compound, space group, theory, result
ordered Hf0.5Ti0.5F4, P2, PBE+D3(BJ), ΔEf -3.44 eV/atom
ordered SrHf0.5Ti0.5O3, I4/m, LDA, mean atomic volume 12.3 Å3/atom